Simulation summary

* VHgO3 in P-1: r²SCAN + spin-orbit coupling undoped Seebeck coefficient with scattering by density of states (900 K) 802 μV/K
* Pt3ZnO6 in Cmmm: r²SCAN + spin-orbit coupling (remark: The undoped crystal's own electrons and holes change the coefficient by 10 μV/K or more up to 10¹⁹ per cm³ at 600 K and up to 10²⁰ at 900 K, and the second set's often at heavier doping and lower temperature too. Those values hang on the gap, and on giving electrons and holes the same relaxation time. r2SCAN usually makes a gap too narrow. HSE06 gives these bands a gap of 1.12 eV) undoped Seebeck coefficient with scattering by density of states (300 K) 152 μV/K
* InLaOSe2 in P4/nmm: r²SCAN + spin-orbit coupling (remark: The undoped crystal's own electrons and holes change the coefficient by 10 μV/K or more up to 10¹⁸ per cm³ at 900 K, and the second set's often at heavier doping and lower temperature too. Those values hang on the gap, and on giving electrons and holes the same relaxation time. r2SCAN usually makes a gap too narrow. HSE06 gives these bands a gap of 1.59 eV) undoped Seebeck coefficient with scattering by density of states (600 K) -33 μV/K
* delta-Sb2Te: r²SCAN + spin-orbit coupling (remark: The undoped crystal's own electrons and holes change the coefficient by 10 μV/K or more up to 10¹⁹ per cm³ at 300 K, up to 10²⁰ at 600 K and up to 10²⁰ at 900 K, and the second set's often at heavier doping and lower temperature too. Those values, of which some even have their sign reversed, hang on the gap, and on giving electrons and holes the same relaxation time. r2SCAN can close a real gap) undoped Seebeck coefficient with scattering by density of states (600 K) 46 μV/K, undoped Seebeck coefficient with scattering by density of states (900 K) 34 μV/K
* HgCd2O3 in Imm2: HSE06 + spin-orbit coupling undoped Seebeck coefficient with scattering by density of states (300 K) -401 μV/K, undoped Seebeck coefficient with scattering by density of states (600 K) -174 μV/K, undoped Seebeck coefficient with scattering by density of states (900 K) -112 μV/K
* BiBa4SbO in I4mm: HSE06 + spin-orbit coupling undoped Seebeck coefficient with scattering by density of states (300 K) -221 μV/K
* orthorhombic PbBaO3: HSE06 + spin-orbit coupling undoped Seebeck coefficient with scattering by density of states (300 K) -801 μV/K, undoped Seebeck coefficient with scattering by density of states (600 K) -417 μV/K, undoped Seebeck coefficient with scattering by density of states (900 K) -291 μV/K
* CuMg2Ca2P3 in P6_3/mmc: r²SCAN + spin-orbit coupling (remark: The undoped crystal's own electrons and holes change the coefficient by 10 μV/K or more up to 10¹⁹ per cm³ at 900 K, and the second set's often at heavier doping and lower temperature too. Those values hang on the gap, and on giving electrons and holes the same relaxation time. r2SCAN usually makes a gap too narrow. HSE06 gives these bands a gap of 1.15 eV) undoped Seebeck coefficient with scattering by density of states (600 K) 135 μV/K, undoped Seebeck coefficient with scattering by density of states (900 K) 177 μV/K
* NiFeTi2Sb2 in R3m: HSE06 + spin-orbit coupling undoped Seebeck coefficient with scattering by density of states (900 K) 473 μV/K
* AlZr3C2 MAX phase in P6_3/mmc: HSE06 + spin-orbit coupling undoped Seebeck coefficient with scattering by density of states (300 K) 6 μV/K, undoped Seebeck coefficient with scattering by density of states (600 K) 10 μV/K, undoped Seebeck coefficient with scattering by density of states (900 K) 13 μV/K
* BiLaOS2 in P4/nmm: HSE06 + spin-orbit coupling undoped Seebeck coefficient with scattering by density of states (300 K) -541 μV/K
* Al2Mg2Se5 in P-3m1: HSE06 + spin-orbit coupling undoped Seebeck coefficient with scattering by density of states (900 K) -1089 μV/K
* InBiBa2O6 in Fm-3m: HSE06 + spin-orbit coupling undoped Seebeck coefficient with scattering by density of states (600 K) -682 μV/K
* ZrTe5 in Cm: r²SCAN + spin-orbit coupling (remark: The undoped crystal's own electrons and holes change the coefficient by 10 μV/K or more up to 10¹⁸ per cm³ at 300 K, up to 10¹⁹ at 600 K and up to 10²⁰ at 900 K, and the second set's often at heavier doping and lower temperature too. Those values hang on the gap, and on giving electrons and holes the same relaxation time. r2SCAN usually makes a gap too narrow. HSE06 gives these bands a gap of 0.29 eV) undoped Seebeck coefficient with scattering by density of states (600 K) 28 μV/K
* 2H-GaSb: r²SCAN + spin-orbit coupling (remark: The undoped crystal's own electrons and holes change the coefficient by 10 μV/K or more up to 10¹⁹ per cm³ at 600 K and up to 10¹⁹ at 900 K, and the second set's often at heavier doping and lower temperature too. Those values, of which some even have their sign reversed, hang on the gap, and on giving electrons and holes the same relaxation time. r2SCAN usually makes a gap too narrow. HSE06 gives these bands a gap of 0.50 eV) undoped Seebeck coefficient with scattering by density of states (300 K) -67 μV/K